Calculated properties

- In2Se (Cmcm), (001) surface, 12.0 Å film: HSE06 calculated band gap 0.00 eV
- Te4O9 (R-3), Nb substituting for Te (6-fold site), 1 in 8: PBEsol (remark: doubtful) net spin moment of the cell 0.206 μB, largest spin moment on one atom 0.014 μB
- SiP (R-3m), sheet, 1 layer: rVV10 cleavage energy 0.37 J/m²
- intermetallic Li₃LaAg₄ (#12): PBEsol calculated band gap 0.00 eV
- intermetallic VCo₃ (#221), manganese-for-vanadium substitution, 1 in 8: vdW-DF-C09 density of states within about 0.4 eV of the Fermi level 1.219 states/eV per atom, spin polarisation near the Fermi level 13.64 %, net spin moment of the cell 0.863 μB, largest spin moment on one atom 2.431 μB
- Ba2CdSe2F2 (P-4m2), neutral Ba interstitial, 28-atom cell: r2SCAN calculated widest gap near the Fermi level 1.329 eV, calculated gap between filled and empty levels 1.131 eV
- NbMo₃S₃Se₅ (#8), tellurium-for-selenium substitution (site 3 of 5), 1 in 10: r²SCAN+D3(BJ) substitution energy 0.74 eV
- intermetallic Ru₂PtAg(11-20) surface (#160), 6.8 Å film: r2SCAN surface energy 2.24 J/m²
- LuVO₃ perovskite(100) surface, 8.3 Å film: PBEsol surface energy 1.55 J/m²
- intermetallic RbNaCd₂Bi₂ (#99): PET-MAD-S 1.6 (machine-learned potential) bulk modulus 18 GPa
- Cd₂ZnTe₃ (cadmium zinc telluride) (#5): HISS+SOC calculated smallest direct gap 1.670 eV
- Ti₅Nb₅Si₆ (titanium niobium silicide) (#8): HSE12 density of states within about 0.4 eV of the Fermi level 0.480 states/eV per atom
- In6NP4As (R3), neutral In vacancy (site 4 of 4), 24-atom cell: N12 calculated gap between filled and empty levels 0.000 eV
- inverse spinel CuGa₂O₄ (#74), aluminum-for-gallium substitution (4-fold site), 1 in 8: r2SCAN net spin moment of the cell 4 μB, largest spin moment on one atom 0.699 μB
- rock-salt ZrC, antimony-for-zirconium substitution, 1 in 16: HSE06 (remark: doubtful: it includes the strain energy of another functional's geometry) substitution energy 6.58 eV
- AuCu I, silver-for-gold substitution, 1 in 16: PBEsol density of states within about 0.4 eV of the Fermi level 0.278 states/eV per atom